Compound; Space group; System; Functional; Remark; E_surf [J m-2]
LuPtSn; P-62m; (10-10) surface, 6.4 Å film; vdW-DF2; doubtful: it includes the strain energy of another functional's geometry; 0.84
BaNiGe (001) surface; Cmce, No. 64; slab thickness = 3.9 Å; r2SCAN; -; 0.96
Y₂RhSn (100) surface; P2₁/m, No. 11; slab thickness = 5.8 Å; LDA; doubtful: it includes the strain energy of another functional's geometry; 1.12
Nb₄InC₂Bi (112̄0) surface; P6̄m2, No. 187; slab thickness = 4.9 Å; MACE-MPA-0 (machine-learned potential); -; 1.72
SrMg₂PtIn (100) surface; I4mm, No. 107; slab thickness = 6.6 Å; SOGGA; doubtful: it includes the strain energy of another functional's geometry; 0.89
In₄NP₃ (112̄0) surface; P3m1, No. 156; slab thickness = 4.0 Å; PBEsol; -; 0.45
Hf₈Sn (110) surface; I4/mmm, No. 139; slab thickness = 13.4 Å; SCAN+rVV10; doubtful: it includes the strain energy of another functional's geometry; 2.23
AuZn₅ (101̄0) surface; P6̄2m, No. 189; slab thickness = 8.2 Å; vdW-DF-C09; doubtful: it includes the strain energy of another functional's geometry; 1.76
CoAu₂CuSn₄ (112̄0) surface; P3m1, No. 156; slab thickness = 6.2 Å; PBEsol; -; 1.04
Pt₂Pd₈Sn (001) surface; C2/m, No. 12; slab thickness = 5.9 Å; PBEsol; -; 2.22
NbW₂Mo₈ (110) surface; C2/m, No. 12; slab thickness = 8.3 Å; SevenNet-0 (machine-learned potential); -; 3.01
zinc-blende beryllium monoxide (110) surface; -; slab thickness = 5.4 Å; HISS; doubtful: it includes the strain energy of another functional's geometry; 1.59
Ti2Te3; C2/m; (010) surface, 3.7 Å film; PBEsol; -; 0.62
AgCu₄Al₃ (112̄0) surface; P3m1, No. 156; slab thickness = 5.5 Å; r2SCAN; -; 1.18
Sc₆FeSe₂ (101̄0) surface; P6̄2m, No. 189; slab thickness = 19.0 Å; PET-OMat-S (machine-learned potential); -; 0.48
Ta3W2Mo3; Immm; (100) surface, 6.4 Å film; PBEsol; doubtful: the cells may differ in a second way, such as a distortion that only some of them made, so their differences needn't come from the stated change; 3.92